Relaxed structures from a DFT study of O2 adsorbed on Pt(111), with a quarter layer of O in fcc hollows (2×2)

They can include metastable forms and reference structures, such as a clean host or a free molecule. Learned potentials proposed many of the starting structures, and made any amorphous part.

A slab (O6Pt64, net moment 0.6 μB), relaxed in r2SCAN+rVV10 with the first 32 atoms held:
70
Lattice="11.1024 0 0 -5.5512 9.615 0 0 0 25" pbc="T T F"
Pt 0 1.603 5
Pt 2.776 1.603 5
Pt 5.551 1.603 5
Pt 8.327 1.603 5
Pt -1.388 4.006 5
Pt 1.388 4.006 5
Pt 4.163 4.006 5
Pt 6.939 4.006 5
Pt -2.776 6.41 5
Pt 0 6.41 5
Pt 2.776 6.41 5
Pt 5.551 6.41 5
Pt -4.163 8.814 5
Pt -1.388 8.814 5
Pt 1.388 8.814 5
Pt 4.163 8.814 5
Pt 1.388 0.801 7.266
Pt 4.163 0.801 7.266
Pt 6.939 0.801 7.266
Pt 9.715 0.801 7.266
Pt 0 3.205 7.266
Pt 2.776 3.205 7.266
Pt 5.551 3.205 7.266
Pt 8.327 3.205 7.266
Pt -1.388 5.609 7.266
Pt 1.388 5.609 7.266
Pt 4.163 5.609 7.266
Pt 6.939 5.609 7.266
Pt -2.776 8.012 7.266
Pt 0 8.012 7.266
Pt 2.776 8.012 7.266
Pt 5.551 8.012 7.266
Pt -1.349 2.38 9.498
Pt 4.203 2.391 9.518
Pt -2.747 4.792 9.503
Pt 0.045 4.789 9.493
Pt 2.82 4.782 9.534
Pt 5.58 4.779 9.525
Pt -4.124 7.184 9.493
Pt 1.427 7.184 9.493
Pt -5.519 9.598 9.508
Pt -2.731 9.598 9.493
Pt 0.03 9.6 9.503
Pt 2.817 9.595 9.498
Pt 1.426 2.379 9.616
Pt 6.984 2.38 9.615
Pt -1.346 7.189 9.614
Pt 4.205 7.194 9.614
Pt -1.33 3.975 11.733
Pt -4.103 8.784 11.732
Pt 1.445 8.784 11.734
Pt 2.775 1.595 11.839
Pt 8.333 1.601 11.849
Pt 4.218 3.986 11.842
Pt 0.002 6.413 11.846
Pt 5.561 6.424 11.841
Pt 0.1 1.604 11.866
Pt 5.659 1.598 11.855
Pt 1.422 3.917 11.86
Pt 7.005 3.919 11.857
Pt -2.669 6.416 11.864
Pt 2.873 6.427 11.857
Pt -1.337 8.725 11.864
Pt 4.214 8.73 11.866
O 4.219 0.775 12.991
O 9.769 0.772 13.002
O 1.441 5.578 12.99
O 6.996 5.579 12.991
O 4.219 3.923 13.939
O 4.216 5.014 14.536

A slab (O6Pt64, net moment 0.5 μB), relaxed in r2SCAN+rVV10 with the first 32 atoms held:
70
Lattice="11.1024 0 0 -5.5512 9.615 0 0 0 25" pbc="T T F"
Pt 0 1.603 5
Pt 2.776 1.603 5
Pt 5.551 1.603 5
Pt 8.327 1.603 5
Pt -1.388 4.006 5
Pt 1.388 4.006 5
Pt 4.163 4.006 5
Pt 6.939 4.006 5
Pt -2.776 6.41 5
Pt 0 6.41 5
Pt 2.776 6.41 5
Pt 5.551 6.41 5
Pt -4.163 8.814 5
Pt -1.388 8.814 5
Pt 1.388 8.814 5
Pt 4.163 8.814 5
Pt 1.388 0.801 7.266
Pt 4.163 0.801 7.266
Pt 6.939 0.801 7.266
Pt 9.715 0.801 7.266
Pt 0 3.205 7.266
Pt 2.776 3.205 7.266
Pt 5.551 3.205 7.266
Pt 8.327 3.205 7.266
Pt -1.388 5.609 7.266
Pt 1.388 5.609 7.266
Pt 4.163 5.609 7.266
Pt 6.939 5.609 7.266
Pt -2.776 8.012 7.266
Pt 0 8.012 7.266
Pt 2.776 8.012 7.266
Pt 5.551 8.012 7.266
Pt -1.348 2.377 9.493
Pt 4.203 2.376 9.493
Pt -2.746 4.792 9.503
Pt 0.041 4.788 9.498
Pt 2.808 4.791 9.508
Pt 5.596 4.79 9.493
Pt -4.123 7.199 9.519
Pt 1.427 7.187 9.498
Pt -5.506 9.59 9.534
Pt -2.746 9.586 9.525
Pt 0.028 9.599 9.503
Pt 2.821 9.596 9.494
Pt 1.43 2.386 9.614
Pt 6.981 2.382 9.614
Pt -1.342 7.187 9.615
Pt 4.202 7.186 9.616
Pt -1.33 3.976 11.734
Pt 4.224 3.976 11.732
Pt 1.446 8.783 11.733
Pt 2.787 1.616 11.841
Pt 8.329 1.605 11.846
Pt 0.007 6.408 11.849
Pt 5.551 6.402 11.839
Pt -4.109 8.794 11.842
Pt 0.099 1.62 11.858
Pt 5.658 1.609 11.864
Pt 1.439 3.923 11.866
Pt 6.991 3.917 11.864
Pt -2.667 6.405 11.855
Pt 2.876 6.411 11.866
Pt -1.321 8.726 11.858
Pt 4.198 8.724 11.86
O 4.221 0.771 12.991
O 9.768 0.771 12.99
O 1.442 5.579 13.003
O 6.995 5.582 12.991
O -4.106 8.722 13.942
O 1.449 0.194 14.545

A slab (O6Pt64, net moment 1 μB), relaxed in rev-vdW-DF2 with the first 32 atoms held:
70
Lattice="11.1835 0 0 -5.5917 9.6852 0 0 0 25.1825" pbc="T T F"
Pt 0 1.615 5.036
Pt 2.796 1.615 5.036
Pt 5.591 1.615 5.036
Pt 8.388 1.615 5.036
Pt -1.398 4.035 5.036
Pt 1.398 4.035 5.036
Pt 4.193 4.035 5.036
Pt 6.99 4.035 5.036
Pt -2.796 6.457 5.036
Pt 0 6.457 5.036
Pt 2.796 6.457 5.036
Pt 5.592 6.457 5.036
Pt -4.193 8.878 5.036
Pt -1.398 8.878 5.036
Pt 1.398 8.878 5.036
Pt 4.193 8.878 5.036
Pt 1.398 0.807 7.319
Pt 4.193 0.807 7.319
Pt 6.99 0.807 7.319
Pt 9.786 0.807 7.319
Pt 0 3.228 7.319
Pt 2.796 3.228 7.319
Pt 5.592 3.228 7.319
Pt 8.388 3.228 7.319
Pt -1.398 5.65 7.319
Pt 1.398 5.65 7.319
Pt 4.193 5.65 7.319
Pt 6.99 5.65 7.319
Pt -2.796 8.07 7.319
Pt 0 8.07 7.319
Pt 2.796 8.07 7.319
Pt 5.592 8.07 7.319
Pt -1.366 2.398 9.56
Pt 4.226 2.397 9.559
Pt -2.773 4.831 9.569
Pt 0.034 4.828 9.565
Pt 2.821 4.83 9.574
Pt 5.63 4.83 9.559
Pt 1.43 7.244 9.565
Pt -4.162 7.256 9.586
Pt -5.552 9.663 9.604
Pt -2.775 9.66 9.595
Pt 0.021 9.674 9.57
Pt 2.834 9.671 9.56
Pt 1.432 2.409 9.682
Pt 7.023 2.404 9.682
Pt -1.361 7.244 9.683
Pt 4.224 7.244 9.684
Pt -1.351 4.011 11.813
Pt 4.244 4.011 11.811
Pt 1.446 8.853 11.813
Pt 0.088 1.637 11.937
Pt 2.799 1.634 11.921
Pt 5.689 1.626 11.943
Pt 8.381 1.622 11.926
Pt 1.44 3.959 11.944
Pt 7.032 3.954 11.943
Pt -2.698 6.457 11.932
Pt -0.002 6.46 11.929
Pt 2.886 6.462 11.945
Pt 5.583 6.454 11.918
Pt -1.339 8.797 11.937
Pt 4.218 8.795 11.939
Pt -4.148 8.867 11.932
O 4.245 0.782 13.085
O 9.829 0.782 13.084
O 1.444 5.625 13.098
O 7.037 5.628 13.086
O -4.145 8.79 14.016
O 1.445 0.199 14.642

A slab (O6Pt64, net moment 1 μB), relaxed in vdW-DF2 with the first 32 atoms held:
70
Lattice="11.6431 0 0 -5.8215 10.0832 0 0 0 26.2175" pbc="T T F"
Pt 0 1.681 5.243
Pt 2.911 1.681 5.243
Pt 5.821 1.681 5.243
Pt 8.732 1.681 5.243
Pt -1.456 4.201 5.243
Pt 1.456 4.201 5.243
Pt 4.366 4.201 5.243
Pt 7.277 4.201 5.243
Pt -2.911 6.722 5.243
Pt 0 6.722 5.243
Pt 2.911 6.722 5.243
Pt 5.821 6.722 5.243
Pt -4.366 9.243 5.243
Pt -1.456 9.243 5.243
Pt 1.456 9.243 5.243
Pt 4.366 9.243 5.243
Pt 1.456 0.84 7.62
Pt 4.366 0.84 7.62
Pt 7.277 0.84 7.62
Pt 10.188 0.84 7.62
Pt 0 3.361 7.62
Pt 2.911 3.361 7.62
Pt 5.821 3.361 7.62
Pt 8.732 3.361 7.62
Pt -1.456 5.882 7.62
Pt 1.456 5.882 7.62
Pt 4.366 5.882 7.62
Pt 7.277 5.882 7.62
Pt -2.911 8.402 7.62
Pt 0 8.402 7.62
Pt 2.911 8.402 7.62
Pt 5.821 8.402 7.62
Pt 4.404 2.489 9.949
Pt 5.872 5.03 9.948
Pt 2.963 10.068 9.95
Pt -1.415 2.489 9.95
Pt -2.885 5.031 9.962
Pt 0.043 5.025 9.955
Pt 2.941 5.028 9.968
Pt 1.494 7.538 9.955
Pt -4.326 7.557 9.986
Pt -5.771 10.057 10.007
Pt -2.888 10.052 9.995
Pt 0.023 10.072 9.962
Pt 1.499 2.506 10.07
Pt 7.32 2.499 10.07
Pt -1.409 7.538 10.072
Pt 4.406 7.538 10.072
Pt -1.388 4.17 12.289
Pt 4.438 4.17 12.286
Pt 1.524 9.214 12.287
Pt 2.898 1.719 12.44
Pt 5.794 6.729 12.435
Pt -4.301 9.225 12.435
Pt 0.138 1.72 12.458
Pt 5.969 1.708 12.469
Pt 8.706 1.705 12.451
Pt 1.515 4.084 12.467
Pt 7.337 4.072 12.468
Pt -2.761 6.731 12.454
Pt -0.019 6.741 12.453
Pt 3.05 6.741 12.467
Pt -1.376 9.118 12.456
Pt 4.404 9.115 12.458
O 4.432 0.81 13.511
O 10.247 0.81 13.509
O 1.518 5.853 13.532
O 7.339 5.852 13.513
O -4.302 9.127 14.592
O 1.515 0.148 15.241

A slab (O6Pt64, net moment 1 μB), relaxed in RPBE with the first 32 atoms held:
70
Lattice="11.2922 0 0 -5.6461 9.7794 0 0 0 25.4275" pbc="T T F"
Pt 0 1.63 5.085
Pt 2.824 1.63 5.085
Pt 5.646 1.63 5.085
Pt 8.469 1.63 5.085
Pt -1.412 4.074 5.085
Pt 1.412 4.074 5.085
Pt 4.234 4.074 5.085
Pt 7.058 4.074 5.085
Pt -2.824 6.52 5.085
Pt 0 6.52 5.085
Pt 2.823 6.52 5.085
Pt 5.646 6.52 5.085
Pt -4.234 8.965 5.085
Pt -1.412 8.965 5.085
Pt 1.412 8.965 5.085
Pt 4.234 8.965 5.085
Pt 1.412 0.815 7.39
Pt 4.234 0.815 7.39
Pt 7.058 0.815 7.39
Pt 9.881 0.815 7.39
Pt 0 3.26 7.39
Pt 2.823 3.26 7.39
Pt 5.646 3.26 7.39
Pt 8.469 3.26 7.39
Pt -1.412 5.705 7.39
Pt 1.412 5.705 7.39
Pt 4.234 5.705 7.39
Pt 7.058 5.705 7.39
Pt -2.824 8.149 7.39
Pt 0 8.149 7.39
Pt 2.823 8.149 7.39
Pt 5.646 8.149 7.39
Pt -1.379 2.42 9.648
Pt 4.263 2.42 9.648
Pt 5.683 4.879 9.647
Pt 2.862 9.765 9.649
Pt -2.802 4.88 9.658
Pt 0.033 4.875 9.654
Pt 2.845 4.878 9.663
Pt -4.204 7.33 9.68
Pt 1.442 7.315 9.654
Pt -5.604 9.755 9.7
Pt -2.808 9.752 9.691
Pt 0.017 9.768 9.658
Pt 1.445 2.431 9.783
Pt 7.09 2.427 9.778
Pt -1.376 7.316 9.783
Pt 4.264 7.316 9.784
Pt -1.365 4.052 11.919
Pt 4.282 4.051 11.915
Pt 1.458 8.939 11.918
Pt 2.824 1.65 12.042
Pt 8.458 1.64 12.043
Pt -2.727 6.519 12.05
Pt 5.634 6.516 12.037
Pt 5.744 1.643 12.059
Pt 0.085 1.653 12.055
Pt 1.451 3.997 12.064
Pt 7.098 3.99 12.058
Pt -0.005 6.524 12.05
Pt 2.913 6.527 12.064
Pt -1.356 8.885 12.056
Pt 4.258 8.883 12.058
Pt -4.19 8.954 12.077
O 4.29 0.794 13.207
O 9.918 0.794 13.206
O 1.457 5.681 13.221
O 7.104 5.676 13.206
O -4.189 8.794 14.226
O 1.46 0.055 14.931
